DFT results

Task: estimate the DFT-PBEsol result for a N(i)^0 center in MoMnIr2 [#123] (relative to the pure elements, supercell of 32 atoms).
Answer: formation energy 0.10 eV

Task: estimate the DFT-PBEsol result for a neutral Ir-on-Mo antisite (site 2 of 3) in V6Mo5Ir [Immm] (24-atom cell, from the pure elements).
Answer: formation energy -1.00 eV

Task: estimate the PET-OMat-S (machine-learned potential) result for a V(Ge)^0 center (next to 1 C) in Ge4Si3C3 [#8] (relative to the pure elements, supercell of 30 atoms) (remark: doubtful: the cell's symmetry or starting geometry may have kept it from a lower structure).
Answer: formation energy 0.32 eV

Q: What does DFT (r2SCAN) give for a V(Si)^0 center (site 4 of 6) in Si11C [#115] (supercell of 48 atoms, under silicon-rich conditions)?
A: The formation energy is 3.32 eV.

Q: What does AM05 give for a V(Al)^0 center (next to 4 P) in Ga3Al3P4As2 [#115] (relative to the pure elements, supercell of 24 atoms) (remark: doubtful: it includes the strain energy of another functional's geometry)?
A: The formation energy is 4.72 eV.

Task: estimate the DFT-PBEsol result for a Mg(In)^0 center in ordered Mg1.5Zn0.5In [#123] (relative to the pure elements, supercell of 24 atoms).
Answer: formation energy 0.08 eV

Task: estimate the r²SCAN+SOC result for a V(Au)^0 center in RbAu3Si [#146] (relative to the pure elements, supercell of 35 atoms) (remark: doubtful: it includes the strain energy of another functional's geometry).
Answer: formation energy 0.20 eV

Q: What does hybrid DFT (HSE06) give for a H(i)^0 center in Ta2Mo [#139] (supercell of 27 atoms, under tantalum-rich conditions) (remark: doubtful: it includes the strain energy of another functional's geometry)?
A: The formation energy is -0.56 eV.